At the DFT (PBEsol) level, cubic intermetallic MgZrIrCo [P-43m] shows a magnetic moment per atom of 0.10 μB per atom.